Simulation summary

SnSi5C6 (P3m1, trigonal)
functional: PBE0
remark: doubtful: the step to a band edge, which was taken from another method's bands, may not hold here
theoretical largest gap near E_F: 1.897 eV
theoretical E_LUMO − E_HOMO: 1.897 eV

PtSeTe (P3m1, trigonal)
functional: DFT-PBE
electronic DOS in a window of about ±0.4 eV centered on the Fermi energy: 0.328 states/eV per atom

WSTe (R3m, rhombohedral), nanosheet, 4 monolayers
functional: PET-OMat-S+D3(BJ) (machine-learned potential)
cleavage energy: 0.62 J m⁻²

γ-triphosphorus pentanitride, (100) facet, thickness t = 5.2 Å
functional: LAK
remark: doubtful: it includes the strain energy of another functional's geometry
surface formation energy: 1.87 J m⁻²